Crystal; System; Theory; Remark; Result
hydroxylated monoclinic HfO2(-111), with 2.3 terminal OH and 2.3 bridging OH per nm²; "surface Hf atom (bonded to 6 O, and to N of the adsorbate; 1.5 Å below the adsorbate-free surface's top heavy atom) beside intact adsorbed SiH(NMe2)3, coverage 0.76 per nm²"; r2SCAN ΔSCF on r2SCAN+rVV10 geometries; "its lab check passed, but had no case like this; its calibration, in a metal, may not carry over; less sure for a transition metal in a compound"; Hf 4f7/2 XPS peak position on a binding-energy scale zeroed at the adsorbate-free surface's vacuum level and calibrated with one measured line 21.52 eV
H2O adsorbed on β-Si3N4(0001) with 6.0 Cl and 6.0 NH per nm²; coverage 0.67 per nm², reacted: split into OH (on Si) and HCl (with Cl from the surface, unbound), 1 O-H bond opened; HSE06-D3//r2SCAN+rVV10; "not checked against measurements; other products may be lower"; reactive adsorption energy relative to the gas-phase molecule (negative = exothermic) -0.44 eV
iron-doped ZrO2 in the polar Pca2_1 phase, Fe on 6.25% of cation sites with compensating V_O on 1.56% of O sites; σ = 0, Zr30Fe2O63 SQS (one configuration), homogeneous P reversal through Pbcm, O anions traversing the metal planes; r2SCAN+rVV10; -; "average displacement of the anions with respect to the cations 0.722 Å; effective anion charge averaged over the switching path -2.01 e"
V_O + F near the Al2O3/Si(001) interface; 0.2 Å into the amorphous Al2O3 from interface 1, the upper (001) face of Si against Al2O3; TASK; "one site in one model; shallow levels aren't counted"; "thermodynamically stable charge state with the Fermi level at the Si valence band maximum 1 e; equilibrium defect charge for the Fermi level at EC of Si -1 e"
amorphous oxide with a metal composition of In:Ga:Zn = 4:1:1; "O atom (bonded to 2 In and 1 Zn; to 3 In and 1 Zn without the defect; 3.83 Å from the defect) at an O vacancy holding two H (charge +2; as one H on metal and a hydroxyl; the missing O was bonded to 3 In and 1 Ga; nearest metals In at 2.2 Å, In at 2.2 Å, In at 2.3 Å, Ga at 2.4 Å and In at 3.1 Å)"; r²SCAN; "not checked against measurements; a learned potential made the glass; without the cell's charged background, about 0.2 eV higher per unit of positive charge; with the core hole its sign may differ"; "initial-state oxygen 1s core-electron binding energy minus its mean value in the film without defects -0.07 eV; change in the atom's initial-state O 1s binding energy on introducing the defect 0.12 eV"
clean NiAl(110) slab; "Si atom (in Cl5Si2; bonded to 2 Cl and Si, and to Ni of the surface) of reacted Si2Cl6 (split into Cl5Si2 (on Ni) and Cl (on Al and Ni)), adsorbed at a surface density of 1.08 × 10¹⁴ per cm²"; r2SCAN on r2SCAN+rVV10 geometries; other products may be lower; "ground-state q_Bader(Si) 1.42 e; Bader charge of Si with the core hole (hole charge included) 0.37 e; change in adsorbate Bader electron population from the ground state to the core-hole state (overestimates electron transfer) 1.08"
gas-phase dissociative ionization e⁻ + GaMe2(OH2) → GaMe2 + H2O⁺ + 2 e⁻; -; ωB97M-V//ωB97X-D3(BJ); not checked against measurements; 0 K thermochemical limit for the reaction 12.77 eV
the reaction SiH2OC(CH3)(CHC(CH3)(O))* → acac* + SiH2* on Ni/Si-terminated NiSi(111); acac: acetylacetonate; harmonic transition-state theory on RPBE//rev-vdW-DF2; a lower path, on which other bonds change too, may exist; "log10 of the rate constant of the forward reaction in s⁻¹ at 200 °C 6.3; log10 of the rate constant of the forward reaction in s⁻¹ at 300 °C 7.7; log10 of the rate constant of the forward reaction in s⁻¹ at 400 °C 8.7; log10 of the backward rate constant in site⁻¹ s⁻¹ at 300 °C and unit coverages 2.5"
added sodium atom in sp²-hybridized amorphous BN; Fermi energy at midgap; r²SCAN; "not checked against measurements; the glass is a bond-switching model"; equilibrium charge state 1 e
organosilicate glass (SiCOH) with CH3/Si = 1/3 (Si30C10O55H30 model); reaction Si-CH3 + H2 → Si-H + CH4 of one molecule with one Si-CH3 bond, attack on Si bonded to 3 O and 1 C, cleaving one 1.83 Å bond to C that carries 3 H and 1 Si, at 110°, 111° and 112° to that bond, site chosen for low product energy; r2SCAN+rVV10; "this method missed its lab check on reaction energies; the glass is a bond-switching model"; overall reaction energy from the separated molecule and glass to the reacted glass and gaseous by-product (negative if exothermic) -0.12 eV
4H-silicon carbide; carbon on the silicon site neighboring substitutional nitrogen on the carbon site, polytype 4H, total charge Q = +1, local symmetry Cs; r²SCAN; -; "mean C–C distance (defect C to 3 neighbours) 1.533 Å; ⟨d(N–Si)⟩ over 3 Si neighbors of the defect N 1.782 Å; net μ_spin 0 Bohr magnetons"
gas-phase reaction Ru(tBu-amd)2(CO)2 + H2 → RuH(tBu-amd)(CO)2 + HtBu-amd; tBu-amd: N,N'-di-tert-butylacetamidinato; ωB97M(2)//PBE0-D3(BJ); not checked against measurements; reaction enthalpy at 298 K 75.9 kJ/mol
gas-phase dissociative electron attachment e⁻ + In(MeCp) → In + MeCp⁻; -; CCSD(T)//ωB97X-D3(BJ); not checked against measurements; 0 K thermochemical limit for the reaction 1.49 eV
Ru(0001) (clean surface); "surface Ru atom (bonded to H and 9 Ru; level with the adsorbate-free surface's top heavy atom; one of 3 alike) beside reacted W(NtBu)2(NMe2)2 (split into C10H24N3W (on Ru) and C2H6N (on Ru)), adsorbed at a surface density of 0.63 × 10¹⁴ per cm²"; PBEsol ΔSCF on r2SCAN+rVV10 geometries; "its lab check passed, but had no case like this; other products may be lower"; "Ru 3d5/2 binding energy (referenced to the Fermi level, calibrated to one measured line) 279.67 eV; EB(Ru 3d5/2) − EB(substrate Ru 3d5/2) -0.32 eV"
gaseous MoO2(OiPr); name: isopropoxodioxomolybdenum; ωB97M-V//ωB97X-D3(BJ); not checked against measurements; "IE_v 8.83 eV; adiabatic ionization energy (AIE) 8.51 eV; vertical EA 1.65 eV; adiabatic electron affinity 1.90 eV; vertical electron detachment energy of the anion 2.02 eV"
bare W(110) slab; "reaction Mo(NMe2)4 → C8H23MoN4* + H* (by C-H scission; Mo(NMe2)4 = tetrakis(dimethylamido)molybdenum) at a full inhibitor layer of butanethiol (bound by BuSH → C4H9* + S* + ½ H2; 2.7 per nm²), less one molecule per cell,, in-plane cell area 1.48 nm²"; r2SCAN+rVV10; "not checked against measurements; an unconfirmed saddle"; "transition-state energy relative to the separated reactants -0.49 eV; energy barrier with respect to the adsorbed state 0.69 eV; ΔETS, inhibited minus uninhibited surface, each at its best site 3.90 eV"
reaction Rh(cod)* + O* → Rh* + cyclo[CH(O)CH2CH2CHCHCH2CH2CH]* on Rh(211); cod: 1,5-cyclooctadiene; rev-vdW-DF2; "this method missed its lab check; the saddle has no imaginary mode on a rigid slab; the saddle is only one stage's, and another may be higher; DFT didn't follow the whole path"; activation barrier with respect to the separately adsorbed reactants 2.66 eV
Sb-substituted wurtzite GaN (8.33% cation-site substitution); stress-free, single Ga44Sb4N48 special quasirandom structure, collective polarization reversal through the hexagonal-BN-like intermediate; r2SCAN+rVV10; not checked against measurements; "energy offset of the reversed-polarization state from the starting state, without dopant migration 5.3 meV per formula unit; ferroelectric polarization Ps along c, half of the total reversal 2P_s 131.2 μC cm⁻²"
EI fragmentation GaCl(PH3) + e⁻ → [PH3]⁺ + GaCl + 2e⁻ (gas phase); -; CCSD(T)//ωB97X-D3(BJ); not checked against measurements; 0 K thermochemical limit for the reaction 9.92 eV
SiCl3N(C(CH3)(NCH3))(CH3) adsorbed on the nickel-terminated (100) surface of δ-phase Ni2Si (indexed with b < a < c); -; rev-vdW-DF2; "a lower, chelated state may have been missed; some starts fell apart, so it may be short-lived"; "adsorption zero-point energy difference, adsorbed minus free state 0.03 eV; q_Bader(ads) 0.01 e; work function shift on adsorption at 1 adsorbate per 1.57 nm² -1.01 eV; largest harmonic frequency of the adsorbed species 3062 cm⁻¹"
V_O in a-In-Ga-Zn-O (In:Ga:Zn = 5:1:3); -; DD-PBE0; "a learned potential made the glass; may be too deep; leaves out levels buried in the valence band; some of its traps are shallow in r2SCAN, and may ionise in a larger cell"; site-to-site standard deviation of the filled Kohn-Sham defect level, q = 0 0.38 eV
H3PO4 attack on a Si(OH)3-NHSi(CH3)3 cluster representing SiCN with Si–N bond rupture in aqueous medium; 3 additional explicit water molecules, 1 M etchant, associative mechanism; ωB97M-V/SMD//B3LYP-D4; "this method missed its lab check; the change with temperature is unreliable; ωB97M-V's Si-N barriers are far below those from measured etch rates"; "maximum Gibbs energy rise from the reactants or any minimum to a later transition state at 80 °C 30.4 kJ/mol; log10 of the Eyring rate constant per bond (s⁻¹) at 80 °C and 1 M etchant 8.4; maximum Gibbs energy rise from the reactants or any minimum to a later transition state at 160 °C 48.6 kJ/mol; log10 of the Eyring rate constant per bond (s⁻¹) at 160 °C and 1 M etchant 7.1"
Hf on the Al site at the 180° domain boundary on the (21-30) plane in wurtzite AlN; IDB* with kinks 2.5 u.c. apart, migration step = shift of the existing kinks, q = +1, A_wall = 82 Å² per defect; r2SCAN on r2SCAN+rVV10 geometries; "not checked against measurements; uncorrected for its images' field, which can attract the wall"; "defect binding energy at the domain wall, where positive values favour binding 0.020 eV; absolute domain-to-domain energy difference of the defect 0.000 eV"
gaseous CI3; name: triiodomethyl radical; binary-encounter-Bethe (BEB) theory on Hartree-Fock orbitals with an ωB97M-V threshold; not checked against measurements; "electron-impact TICS at 50 eV 17.0 Å²; electron-impact TICS at 70 eV 16.8 Å²; electron-impact TICS at 100 eV 15.4 Å²; electron-impact TICS at 200 eV 11.2 Å²; electron-impact TICS at 500 eV 6.17 Å²; electron-impact TICS at 1000 eV 3.64 Å²"
oxidative addition of CH4 to Ir(acac)(CO)2 to form IrH(acac)(CH3)(CO)2 in the gas phase; acac: acetylacetonate; transition-state theory with Eckart tunneling on PBE0-D3(BJ)//ωB97X-D3(BJ); "the same calculation in ωB97M-V missed its lab check on rates; may be far slower at low pressure"; "log10(k∞/cm³ molecule⁻¹ s⁻¹) at 100 °C -35.2; log10(k∞/cm³ molecule⁻¹ s⁻¹) at 200 °C -30.4; log10(k∞/cm³ molecule⁻¹ s⁻¹) at 300 °C -27.2; log10(k∞/cm³ molecule⁻¹ s⁻¹) at 400 °C -24.9"
the gas-phase dissociative electron attachment e⁻ + Mo(cod)(CO)4 → Mo(cod)(CO)3⁻ + CO; cod: 1,5-cyclooctadiene; ωB97M-V//ωB97X-D3(BJ); not checked against measurements; 0 K thermochemical limit for the reaction 0.18 eV
single Cl-for-Al substitution in the terminating Al plane of Al3Ta(110); Cl displaced from the lattice site after relaxation; rev-vdW-DF2; this method missed its lab check on pure metals; "incorporation energy of Cl in place of Al (Cl supplied by gaseous HCl minus ½ H2, displaced atom going to crystalline Al) -0.25 eV; impurity segregation energy, E(this site) − E(same site type 5.3 Å deep) -3.75 eV"
the product complex of the gas-phase abstraction RuOF4 + SiH3 → RuOF3 + SiH3F; doublet; PBE0-D3(BJ)//ωB97X-D3(BJ); not checked against measurements; relative enthalpy at 298 K (vs. separated reactants) -369.6 kJ/mol
a-InGaZnO4 (low density, 5.24 g/cc); random O atom, without defects; r2SCAN with half a core hole; "such values missed their lab check; a learned potential made the glass"; "O K-edge XAS centroid (528–548 eV, 1 eV broadening, calibrated to the measured ZnO peak), averaged over the 3 sites bonded to 2 Ga and 1 Zn 539.21 eV; O K-edge XAS centroid (528–548 eV, 1 eV broadening, calibrated to the measured ZnO peak), averaged over the 3 sites bonded to 2 In and 2 Zn 538.68 eV; O K-edge XAS centroid (528–548 eV, 1 eV broadening, calibrated to the measured ZnO peak), averaged over the 3 sites bonded to 1 In and 2 Ga 538.85 eV; site-averaged O K-edge XANES centroid for O coordinated by 1 In + 1 Ga + 1 Zn (8 sites, range 528–548 eV, broadening 1 eV, aligned to the experimental ZnO peak) 538.74 eV"
Cu_3 cluster on α-cristobalite SiO2(101) with 4.9 Si-CH3 groups per nm²; best structure from the search, no reaction with the substrate; r2SCAN+rVV10; this method missed its lab check; "binding energy per atom relative to isolated adatoms (positive = bound) 1.26 eV; ΔE for detaching one adatom to infinite separation on the surface 1.47 eV; energy per atom relative to the bulk metal 2.39 eV; average energy per atom needed to remove all atoms of the cluster from the surface to vacuum as free atoms 1.74 eV"
one Ni adatom on unsupported graphene with a double vacancy whose 4 dangling bonds are each capped by one H; -; r2SCAN+rVV10; "not checked against measurements; leaving the opening costs more"; permeation barrier across the sheet, referenced to the lowest-energy site 0.91 eV
gas-phase reaction InMe2(nPr) → InHMe2 + propene; -; transition-state theory on ωB97M(2)//PBE0-D3(BJ); not checked against measurements; "lg(k∞/s⁻¹) at T = 200 °C -3.6; lg(k∞/s⁻¹) at T = 300 °C -0.7; lg(k∞/s⁻¹) at T = 400 °C 1.3"